DFT results

* KSnAs(10-10) [P63mc] grown on GeTe(100) [Fm-3m]: r²SCAN+rVV10 with HSE06 band edges valence-band offset (KSnAs minus GeTe) 0.467 eV, conduction-band offset (KSnAs minus GeTe) 1.05 eV
* Ru(0001)/PbWO4(101): r²SCAN+rVV10 with HSE06 band edges Schottky barrier to the conduction band 1.66 eV
* CsICl2(01-12) [R-3m] grown on GaAs(110) [F-43m]: r²SCAN+rVV10 with HSE06 band edges valence-band offset (CsICl2 minus GaAs) -0.966 eV, conduction-band offset (CsICl2 minus GaAs) 0.935 eV
* R-3m CuGaO2(01-12) on Pm-3m BaSnO3(100): r²SCAN+rVV10 with HSE06 band edges valence-band offset (CuGaO2 minus BaSnO3) 1.88 eV, conduction-band offset (CuGaO2 minus BaSnO3) 1.73 eV
* Au(110) [Fm-3m]/AlWO4(20-1) [C2/m] stack: r²SCAN+rVV10 with HSE06 band edges (remark: this method failed a lab check: a barrier's change between two metals on one substrate) Schottky barrier to the conduction band 0.331 eV, Schottky barrier to the valence band 2.00 eV
* β-Ga2O3/β-AlGaO3 heterojunction, (001) orientation, at the in-plane lattice constant of β-AlGaO3: a dielectric-dependent hybrid + SOC (remark: this method failed a lab check: barrier for holes) valence-band offset (β-Ga2O3 minus β-AlGaO3) 0.0990 eV
* InP(111)A [F-43m]/Se(10-10) [P3121] interface, lattice match 2: r²SCAN+rVV10 work of separation per unit area 0.969 J/m², shortest distance across the interface 2.21 Å, interface dipole potential -0.230 eV
* Ru2Si/BP(110) Schottky junction: r²SCAN with HSE06 band edges (remark: this method failed a lab check: a barrier's change between two contacts on one III–V crystal; this method failed a lab check: a barrier's change between two nitrides or other such compounds on Si or Ge) Schottky barrier to the conduction band 1.37 eV, Schottky barrier to the valence band 0.579 eV
* TiO2(101) [P42/mnm]/GeS(100) [Pnma] interface: r²SCAN+rVV10 work of separation per unit area 0.379 J/m², shortest distance across the interface 2.80 Å, interface dipole potential -0.0178 eV
* MoSTe/MoSi2N4 vdW heterojunction: r²SCAN+rVV10 binding energy E_b 19.2 meV/Å^2, vdW gap width 3.65 Å, interface dipole energy 0.118 eV
* P4/nmm AcOCl(001) on F-43m InP(100): r²SCAN+rVV10 work of separation per unit area 0.563 J/m², shortest distance across the interface 2.88 Å, interface dipole potential -0.0558 eV
* Ba on CdS(0001): r2SCAN specific interfacial energy -4.77 J/m²
* P4/nmm NaMgAs(001) on Pbca HfO2(001): r²SCAN+rVV10 work of separation per unit area 0.634 J/m², shortest distance across the interface 2.18 Å, interface dipole potential -1.09 eV
* Ba3In2O6(001) [I4/mmm]/CaSe(100) [Fm-3m] interface, lattice match 2: r²SCAN+rVV10 work of separation per unit area 0.541 J/m², shortest distance across the interface 2.48 Å, interface dipole potential -1.49 eV
* R-3m TlErS2(0001) on P63/mmc MoSe2(0001): r²SCAN+rVV10 work of separation per unit area 0.203 J/m², shortest distance across the interface 3.59 Å, interface dipole potential -0.0863 eV
* BaTe3(001) [P-421m]/PbTiO3(100) [Pm-3m] interface: r²SCAN+rVV10 work of separation per unit area 0.245 J/m², shortest distance across the interface 3.12 Å, interface dipole potential 0.245 eV
* GaAs/Al0.3125Ga0.6875As heterojunction, (001) orientation, at the in-plane lattice constant of AlAs0.875P0.125: HSE06 + SOC conduction-band offset (Al0.3125Ga0.6875As minus GaAs) 0.235 eV, valence-band offset (GaAs minus Al0.3125Ga0.6875As) 0.181 eV, calculated bandgap of GaAs 1.31 eV, calculated bandgap of Al0.3125Ga0.6875As 1.73 eV
* Pm-3m TbMg(100) on P4/nmm WO3(001): r²SCAN+rVV10 (remark: this method failed a lab check: work of separation) work of separation per unit area 4.60 J/m²
* I4/mmm Y2BiO2(103) on I41/amd WB(001): r²SCAN+rVV10 work of separation per unit area 1.75 J/m², shortest distance across the interface 2.12 Å, V_CPD -0.712 eV
* Fd-3m MgRh2O4(111) on R-3m Al4C3(0001): r²SCAN+rVV10 work of separation per unit area 2.29 J/m², shortest distance across the interface 1.87 Å, interface dipole potential -1.29 eV
* Fm-3m Al(110) on Pnma LaGaO3(100): r²SCAN+rVV10 shortest distance across the interface 1.76 Å, interface dipole potential 0.0536 eV
* Ca3Cr on amorphous HfO2: r2SCAN (remark: a learned potential made the glass; this method failed a lab check: effective work function on HfO₂) EWF 3.25 eV
* C14 VBe2(10-12) surface: r2SCAN electron work function 3.99 eV
* Pnma ScAlO3(100) on F-43m AlAs(110): r²SCAN+rVV10 work of separation per unit area 0.761 J/m², shortest distance across the interface 1.81 Å, interface dipole potential -1.17 eV